Calculations on FeIr<sub>7</sub> (space group Fm-3m) (at 20 GPa) with HSE06 (remark: not the ground state; doubtful) yield an electronic density of states near the Fermi level (within about 0.2 eV) of 0.603 states/eV per atom.
Calculations on CsHgInF6 (space group P312) with PET-MAD-S 1.6 (machine-learned potential) yield a formation enthalpy of -2.5 eV atom⁻¹.
With GW (G₀W₀@HSE06), we obtain for Zn2Cd4Te5Se (space group Cm) a theoretical energy band gap of 1.8 eV.
With v2-sregTM, we obtain for WVN (space group C2/m) an electronic density of states near the Fermi level (within about 0.2 eV) of 0.577 states/eV per atom.
With HSE06, we obtain for GaSb<sub>3</sub>As<sub>4</sub> (space group P-3m1) (with the lattice vectors of GaAl<sub>3</sub>As<sub>4</sub>) an electronic density of states near the Fermi level (within about 0.2 eV) of 0.314 states/eV per atom.
With PBEsol, we obtain for Ra<sub>3</sub>BaO<sub>4</sub> (space group Cmmm) a formation enthalpy of -2.4 eV atom⁻¹.
Calculations on Na2MgC2O6 (space group R-3m) with AM05 (remark: doubtful: it includes the strain energy of another functional's geometry) yield a formation enthalpy of -1.9 eV atom⁻¹.
Calculations on Hf<sub>2</sub>HgI<sub>2</sub>Br<sub>2</sub> (space group C2/m) with LDA (remark: doubtful: it relaxed to a cell whose proportions differ from the given one's by over 8%; without LO-TO splitting) yield a highest-frequency Γ mode without LO–TO splitting of 204 cm^-1.
With HSE06, we obtain for AuZnGe (space group F-43m) (remark: without LO-TO splitting) a highest-frequency Γ mode without LO–TO splitting of 152 cm^-1.
With PET-OMAD-S (machine-learned potential), we obtain for BaSr<sub>3</sub>Ni<sub>4</sub>Si<sub>4</sub> (space group I4mm) (+2.25% (100) biaxial strain) a volume of 25 Å^3/atom.
With r²SCAN, we obtain for TiPtAg (space group I4mm) a volume of 16 Å^3/atom.
Calculations on YMoN<sub>3</sub> (space group P2<sub>1</sub>/m) with LDA yield a volume of 15 Å^3/atom.